Within r2SCAN, the (001) surface of Zr3Ge (P42/n, No. 86) (terminated by Zr (out of ZrGe), with Ge (out of ZrGe), Zr, Zr, Zr, Zr, ZrGe, ZrGe and Zr beneath) is found to have a work function of 3.79 eV.

Al on Ti's site in TiSiO4 (F-43m) was studied in DD-RSH-CAM (remark: further charges may be stable), where its (0/-) defect level above the top of the valence band equals 3.47 eV and its (0/-) defect level below the bottom of the conduction band equals 6.01 eV.

Within r²SCAN+rVV10, a random alloy of As1.917Ni0.083Se3 (P21/c) is found to have a formation enthalpy of -0.12 eV/atom.

Within r²SCAN with HSE06 band edges, a Na-site vacancy in Na3BP2 (P21/c, No. 14) (Wyckoff 4e, x = 0.22, y = 0.03, z = 0.39) (remark: further charges may be stable) is found to have a no. of unpaired e⁻ (charge 0) of 1 and a no. of unpaired e⁻ (charge -1) of 0.00.

Dilute-limit Ga incorporation in NbCrGe (P-62m, No. 189) was studied in r2SCAN (remark: it replaces Ge; with a chemical potential of -0.04 eV for the replaced atom), where its solution enthalpy referenced to the pure solute element equals 0.34 eV.

Within r²SCAN with HSE06 band edges, Fe on the Be site in BeCN2 (I-4m2, No. 119) (remark: further charges may be stable) is found to have a (+/0) defect level above the top of the valence band of 1.27 eV, a (+/0) defect level below the bottom of the conduction band of 3.73 eV, a (0/-) defect level above the top of the valence band of 3.44 eV, a (0/-) defect level below the bottom of the conduction band of 1.57 eV, a (-/2-) defect level above the top of the valence band of 4.72 eV and a (-/2-) defect level below the bottom of the conduction band of 0.28 eV.

The (011) surface of Ag2ZnAlF7 (Imma, No. 74) (F-terminated, with F and 2 F beneath, from the bulk band edges) was studied in r2SCAN, where its conduction band minimum below the vacuum level equals 5.56 eV.

Mg on Cu's site in Na2Cu2ZrS4 (C2/m) (in the growth that favours it most) was studied in r²SCAN with HSE06 band edges (remark: further charges may be stable), where its defect formation energy with E_F halfway between the VBM and CBM equals 0.84 eV.

The (100) surface of RbCuO2 (Cmcm, No. 63) (RbCuO2-terminated, with RbCuO2 beneath, from the bulk band edges) was studied in r2SCAN, where its ionization potential equals 4.19 eV.

Within r2SCAN, the (100) surface of LaCr2Si2C (P4/mmm, No. 123) (CrSi2-terminated, with LaCrC beneath) is found to have a work function of 5.17 eV.

Within r2SCAN, the (110) surface of MgHg2 (I4/mmm, No. 139) (MgHg2-terminated, with MgHg2 beneath) is found to have a surface energy per unit area of 0.34 J m-2.

Within HSE06, Zn on the Sn site neighboring In on the Sn site in rutile tin dioxide (P42/mnm, No. 136) is found to have a binding energy E_b ((In_Sn-Zn_Sn)′′ from In_Sn′ + Zn_Sn′, positive means attraction) of -0.05 eV and a binding energy E_b ((In_Sn-Zn_Sn)′′′ from In_Sn′ + Zn_Sn′′, positive means attraction) of -0.75 eV.

Within r²SCAN with HSE06 band edges, interstitial Li in Li8Nb2O9 (P-1, No. 2) (remark: further charges may be stable) is found to have a no. of unpaired e⁻ (charge +1) of 0.00 and a no. of unpaired e⁻ (charge 0) of 1.

The (001) surface of SrNi2(PO4)2·2H2O (C2/m, No. 12) (terminated by half a plane of Ni, with OH beneath, from the bulk band edges) was studied in HSE06, where its ionization potential equals 7.72 eV.

The (010) surface of orthorhombic silver thiogallate (S-terminated, with AgGa beneath, from the bulk band edges) was studied in HSE06, where its ionization potential equals 6.62 eV.

The (101) surface of α-manganese tetrafluoride (terminated by 2 F (out of 3 F), with F, F (out of 3 F) and Mn beneath, from the bulk band edges) was studied in r²SCAN+U, where its ionization potential equals 10.57 eV.